Calculated properties

We ran PBEsol on the band of the Si-O stretch of OH bonded to Si (mixed with the motion of the slab's own bonds; bend of CH bonded to two C and Ir; one mode per cell) at the reacting site after the step O-H* + Ir(MeCp)(chd) → O-Ir(chd)* + MeCpH (chd = 1,3-cyclohexadiene) on OH-terminated α-cristobalite SiO2(101) with 4.9 single Si-OH groups per nm² (supercell cross-section 1.6 nm²) (remark: not checked against measurements; the product may have lower forms; rough, from few k-points) and found that its infrared intensity (per cell, summed over both in-plane directions) is 120 km/mol. We ran PBEsol on the band of the symmetric Mo-O stretch of O bonded to Mo and Si (mixed with the Si-O stretch of O bonded to Mo and Si; one mode per cell) at the reacting site after the step O-H* + O-MoO2Cl* → (O)2MoO2* + HCl (earlier: MoO2Cl2 binds at O-H and loses Cl as HCl) on (OH + H)/Si(100)-(2×1) with one pair on every dimer and all pairs oriented alike along the row (supercell cross-section 1.2 nm²) (remark: not checked against measurements; the product may have lower forms) and found that its infrared intensity (per cell, field normal to the surface) is 1.6 km/mol. When the band of the C-O stretch of O bonded to C and Ru (2 modes per cell) at the reacting site after the step W(CO)5* → W(CO)4* + CO* (earlier: W(CO)6 dissociates at its bond to CO) on bare Ru(0001) (1.0 nm² cell) is calculated with r2SCAN+rVV10 (remark: not checked against measurements; the product may have lower forms), the infrared intensity (per cell, field normal to the surface) is 6.9 km/mol. We ran r2SCAN+rVV10 on the band of the antisymmetric Mo-N stretch of N bonded to C and three Mo (the higher in wavenumber of 2 such; one mode per cell) at the reacting site after the step NMe2* → NMe* + CH3* (earlier: NMe2 is adsorbed alone) on clean (110) surface of molybdenum (supercell cross-section 1.1 nm²) (remark: not checked against measurements; the product may have lower forms) and found that its infrared intensity (per cell, field normal to the surface) is 0.1 km/mol. We ran r2SCAN+rVV10 on the band of the up-and-down vibration of H bonded to three Ir (one mode per cell) at the reacting site after the step Ru(EtCp)2 → C14H17Ru* + H* (Ru(EtCp)2 dissociates at a C-H bond of an ethyl's CH3) on clean (111) surface of iridium (supercell cross-section 1.0 nm²) (remark: not checked against measurements; the product may have lower forms) and found that its infrared intensity (per cell, field normal to the surface) is 0.0 km/mol. We ran rev-vdW-DF2 on the band of the bend of OH bonded to two Hf and Mo (the higher in wavenumber of 2 such; one mode per cell) at the reacting site after the step N-H* + MoO2Cl2 → N-MoO2Cl* + HCl on aminated monoclinic HfO2(001), with 3.8 bridging NH2 and 3.8 bridging OH per nm² (1.1 nm² cell) (remark: not checked against measurements; the product may have lower forms) and found that its infrared intensity (per cell, field normal to the surface) is 0.5 km/mol. When the band of the bend of OH bonded to two Al (2 modes per cell) at the reacting site after the step O-H* + O-SiMe2(NMe2)* → (O)2SiMe2* + HNMe2 (earlier: SiMe2(NMe2)2 binds at O-H and loses NMe2 as HNMe2) on (0001)-oriented α-Al2O3 with a hydroxylated surface (15.3 bridging OH sites/nm²) (supercell cross-section 1.4 nm²) is calculated with r2SCAN+rVV10 (remark: not checked against measurements; the product may have lower forms; less sure, as it couples to atoms that were held), the infrared intensity (per cell, field normal to the surface) is 2.3 km/mol. We ran rev-vdW-DF2 on the band of the antisymmetric Si-N stretch of NH bonded to two Si (mixed with the bend of CH bonded to two C and Ru; one mode per cell) at the reacting site after the step Ru(chd)(CO)3 → Ru(chd)(CO)2* + CO (chd = 1,3-cyclohexadiene) on β-Si3N4(0001) with NH2 and NH coverages of 6.0 and 6.0 nm⁻² (supercell cross-section 1.5 nm²) (remark: not checked against measurements; the product may have lower forms) and found that its infrared intensity (per cell, field normal to the surface) is 2.3 km/mol. When the band of the bend of OH bonded to Ga and In (the lower in wavenumber of 2 such; one mode per cell) at the reacting site before the step O-MoO2Cl* + H2O → O-MoO2(OH)* + HCl (earlier: MoO2Cl2 binds at O-H and loses Cl as HCl) on amorphous InGaZnO4 surface model (OH coverage = 6.9 nm⁻²) (supercell cross-section 1.2 nm²) is calculated with r2SCAN+rVV10 (remark: not checked against measurements; one small patch, and a learned potential made the glass), the infrared intensity (per cell, field normal to the surface) is 4.7 km/mol. We ran rev-vdW-DF2 on the band of the bend of SiH bonded to two Ge and Si (2 modes per cell) at the reacting site after the step GeH4(g) → GeH3* + H* (at the two atoms of one dimer (bare Si and bare Si)) on clean 2×1-reconstructed Si0.5Ge0.5(001) surface (supercell cross-section 2.5 nm²) (remark: not checked against measurements; the product may have lower forms) and found that its infrared intensity (per cell, field normal to the surface) is 0.4 km/mol. When the band of the wag of PH2 bonded to Si (one mode per cell) at the reacting site after the step PH3(g) → PH2* + H* (at the two atoms of one dimer (bare Si and bare Si)) on clean 2×1-reconstructed Si0.75Ge0.25(001) surface (supercell cross-section 2.4 nm²) is calculated with PBEsol (remark: not checked against measurements; the product may have lower forms), the infrared intensity (per cell, field normal to the surface) is 1.1 km/mol. We ran PBEsol on the band of the torsion of CH3 bonded to N (mixed with the motion of the slab's own bonds; 5 modes per cell) at the reacting site after the step Hf(NMe2)4 → Hf(NMe2)3* + NMe2* on adsorbate-free AlN(10-10) (supercell cross-section 0.9 nm²) (remark: not checked against measurements; the product may have lower forms; less sure, as it couples to atoms that were held) and found that its infrared intensity (per cell, field normal to the surface) is 2.2 km/mol. We ran rev-vdW-DF2 on the band of the antisymmetric Zr-O stretch of OH bonded to two Zr (2 modes per cell) at the reacting site after the step O-H* + HfCl4 → O-HfCl3* + HCl on hydroxylated monoclinic ZrO2(001), with 7.5 bridging OH per nm² (1.1 nm² cell) (remark: not checked against measurements; the product may have lower forms; less sure, as it couples to atoms that were held) and found that its infrared intensity (per cell, field normal to the surface) is 9.7 km/mol.